With hybrid DFT (HSE06), we obtain for sulfur-site arsenic in Ge4 S3 Se1 (P-1, No. 2) (atomically ordered alloy, substitution at the 2i Wyckoff site, 3 neighbouring Ge atoms, average site–Ge distance 2.44 Å) a nearest-neighbor As-Se distance (charge state +1) of 2.48 Å, a Δr(As) from the lattice site, q = +1 of 0.62 Å, a nearest-neighbor As-Ge distance (charge state 0) of 2.48 Å, a Δr(As) from the lattice site, q = 0 of 0.19 Å, a nearest-neighbor As-Ge distance (charge state -1) of 2.51 Å and a Δr(As) from the lattice site, q = -1 of 0.21 Å. With r2SCAN+rVV10, we obtain for lead-site arsenic in rock-salt lead selenide (Fm-3m, No. 225) a nearest-neighbor As-Se distance (charge state +1) of 2.47 Å and a Δr(As) from the lattice site, q = +1 of 0.44 Å.